Computed values

Task: estimate the optB88-vdW result for the (100) face of Al<sub>3</sub>TiN<sub>4</sub> in No. 139 (film thickness 4.1 Å).
Answer: theoretical band gap 0.00 eV

Task: estimate the r²SCAN result for the (010) face of ZnHg<sub>4</sub>CdS<sub>6</sub> in No. 8 (film thickness 12.2 Å).
Answer: theoretical band gap 1.10 eV